{"formula": "MgCd2HgTe4", "sg": "Pm", "case": "neutral Te vacancy (next to 1 Cd, 1 Hg and 2 Mg), 32-atom cell, from the pure elements", "xc": "MACE-MPA-0 (machine-learned potential)", "E_f [eV]": 1.88}